BEEF-vdW predicts that cubic ScPb2TaO6 has an electron effective mass of 0.29 m0.
MS0 gives ordered AlP0.875As0.125 [Fmm2] an electron effective mass of 0.33 m0.